DFT results

Q: What does LDA give for Sn2Ge5Si5 (space group P3m1) (+1% uniaxial strain along [11-20])?
A: The volume is 22.6 Å³ per atom.

Task: estimate the optB88-vdW result for Ti6AlSiC4 (space group P-6m2) (+3% biaxial strain in the (0001) plane).
Answer: volume 13.0 Å³ per atom

Task: estimate the PBE result for TiSiC2 (space group P3m1) (P3m1 order with 12% unlike pairs).
Answer: formation energy -0.20 eV per atom

Task: estimate the PBE+U result for LiLaMn2O6 (space group Pmc21).
Answer: largest spin moment on one atom 3.220 μB